{"compound": "TbB12 (terbium boride)", "space_group": "Fm-3m, No. 225", "method": "r²SCAN", "net magnetization [μ_B/atom]": 0.45}
{"compound": "ordered HfSSe0.25Te0.75", "space_group": "P3m1, No. 156", "system": "Br dopant on a S site (Br_S) (site 2 of 4), 1 of 12 replaced", "method": "r2SCAN+D3(BJ)", "substitutional energy [eV]": 0.44}
{"compound": "MnGeSe4", "space_group": "P2/m, No. 10", "system": "nanosheet, thickness 1 layer", "method": "LDA", "remark": "doubtful: it includes the strain energy of another functional's geometry", "formation energy per atom [eV per atom]": -0.20}
{"compound": "CoTeBr", "space_group": "C2/m", "system": "sheet, 2 layers", "method": "optPBE-vdW", "IP [eV]": 5.23}
{"compound": "HfIn15Bi16", "space_group": "I-4m2", "method": "vdW-DF-cx", "D(E) averaged from about 0.4 eV below to about 0.4 eV above EF [states/eV per atom]": 0.399}
{"compound": "NiAuIn4 intermetallic", "space_group": "P4/mmm, No. 123", "system": "neutral Ni-site vacancy (V_Ni), pure-element reservoirs, 24-atom supercell", "method": "AM05", "remark": "doubtful: it includes the strain energy of another functional's geometry", "ΔEf [eV]": 0.74}
{"compound": "Ga4N2PAs", "space_group": "Pm, No. 6", "method": "r²SCAN", "D(E) averaged from about 0.4 eV below to about 0.4 eV above EF [states/eV per atom]": 0.077}
{"compound": "BiInSb2Se6", "space_group": "Cm, No. 8", "system": "nanosheet, thickness 1 layer", "method": "LDA", "remark": "doubtful", "electron affinity χ [eV]": 5.01}